Simulation summary

Calculations on monoclinic Na6P2SbSe7 (No. 8) (near configuration) with r2SCAN meta-GGA yield an energy change ΔE on forming the pair from isolated defects of -1.126 eV.